First-principles data

Crystal, Symmetry, Case, Method, Remark, Result
Y₆Ag₄AlGa, I4/mmm, -, rev-vdW-DF2, -, calculated band gap E_g 0.0 eV
FrRb2Ag3Sb2, R-3m, "neutral Ar interstitial, 32-atom cell, from the pure elements", AM05, doubtful: it includes the strain energy of another functional's geometry, defect formation energy 1.9 eV
YPt₂Al₃, P3̄m1, "neutral missing Pt atom, 54-atom cell", r2SCAN, doubtful, electronic density of states near the Fermi level (within about 0.4 eV) 0.360 states/eV per atom
Cd₃HgSSe₃, Amm2, -, MACE-MPA-0 (machine-learned potential), -, bulk modulus B_0 40 GPa